DFT results

Task: estimate the HSE06 on r2SCAN geometries result for a Ga atom (bonded to 4 O; 3.31 Å from the defect) at an O vacancy (charge 0; the missing O was bonded to 2 Ga and 1 Zn; nearest metals Ga at 1.4 Å, Zn at 1.9 Å, Ga at 2.0 Å, Ga at 3.3 Å and Ga at 3.4 Å) in amorphous Ga-Zn oxide (Ga:Zn = 1:1) (remark: such values missed their lab check; a learned potential made the glass).
Answer: C_Q (e²qQ/h) of ⁷¹Ga 19.8 MHz

Task: estimate the LAK on r2SCAN geometries result for a Ga atom (bonded to 4 O at 1.81 to 1.87 Å) (the 2nd highest in coupling of 3 such) in amorphous Ga-Zn mixed oxide with a molar Ga-to-Zn ratio of 2:1 (pristine, quenched model 3) (remark: such values missed their lab check; a learned potential made the glass).
Answer: C_Q (e²qQ/h) of ⁷¹Ga 14.4 MHz

Q: What does HSE06 on r2SCAN geometries give for a Ga atom (bonded to 4 O; 3.32 Å from the defect) at interstitial H (charge -1; as a hydroxyl; nearest metals Ga at 2.4 Å, Ga at 2.5 Å, Ga at 2.5 Å, Ga at 2.7 Å and Ga at 2.8 Å) in amorphous In-Ga mixed oxide with a molar In-to-Ga ratio of 1:5 (remark: such values missed their lab check; a learned potential made the glass; metals trap two of the electrons, and in HSE06 such forms are almost never as stable as charge +1; the sign means little, as η is near 1)?
A: The C_Q (e²qQ/h) of ⁷¹Ga is 14.0 MHz.

Q: What does LAK on r2SCAN geometries give for a Ga atom (bonded to 5 O; to 6 O without the defect; 3.85 Å from the defect) at interstitial H (charge -1; as a hydroxyl; nearest metals Zn at 2.2 Å, Ga at 2.6 Å, Ga at 2.7 Å, Ga at 2.8 Å and Ga at 2.9 Å) in amorphous Ga-Zn oxide (Ga:Zn = 5:1) (remark: such values missed their lab check; a learned potential made the glass; metals trap two of the electrons; includes a lasting rearrangement of the glass)?
A: The C_Q (e²qQ/h) of ⁷¹Ga is 24.3 MHz.

Q: What does LAK on r2SCAN geometries give for a Ga atom (bonded to 4 O at 1.80 to 1.90 Å) (the 5th highest in coupling of 5 such) in amorphous In-Ga mixed oxide with a molar In-to-Ga ratio of 1:2 (pristine, quenched model 6) (remark: such values missed their lab check; a learned potential made the glass)?
A: The C_Q (e²qQ/h) of ⁷¹Ga is -20.5 MHz.

Q: What does HSE06 on r2SCAN geometries give for a Ga atom (with a share of the trapped electrons; neighbours O at 1.93, 1.96, 1.98 and 1.98 Å; nearest metal Ga at 2.53 Å; 1.55 Å from the defect) at an O vacancy (charge 0; the missing O was bonded to 3 Ga; nearest metals Ga at 1.4 Å, Ga at 1.5 Å, Ga at 2.3 Å, Ga at 3.3 Å and Ga at 3.3 Å) in glassy Ga2O3 (remark: such values missed their lab check; a learned potential made the glass)?
A: The C_Q (e²qQ/h) of ⁷¹Ga is 7.5 MHz and the η (EFG) is 0.25.

Q: What does r2SCAN meta-GGA give for a Ga atom (bonded to 4 O; 2.83 Å from the defect) at interstitial H (charge -1; as H on metal; nearest metals Zn at 1.7 Å, In at 1.8 Å, Ga at 2.8 Å, Ga at 2.9 Å and Ga at 3.4 Å) in non-crystalline In–Ga–Zn oxide with [In]:[Ga]:[Zn] = 1:4:1 (remark: such values missed their lab check; a learned potential made the glass; usually not the lowest form at this charge)?
A: The C_Q (e²qQ/h) of ⁷¹Ga is -15.0 MHz and the η (EFG) is 0.66.

Task: estimate the HSE06 on r2SCAN geometries result for a Ga atom (bonded to 4 O; 3.49 Å from the defect) at an O vacancy (charge 0; the missing O was bonded to 3 Zn; nearest metals Zn at 1.6 Å, Zn at 1.7 Å, Zn at 2.1 Å, Zn at 3.0 Å and Zn at 3.0 Å) in amorphous In-Ga-Zn oxide (In:Ga:Zn = 1:1:4) (remark: such values missed their lab check; a learned potential made the glass).
Answer: C_Q (e²qQ/h) of ⁷¹Ga -12.5 MHz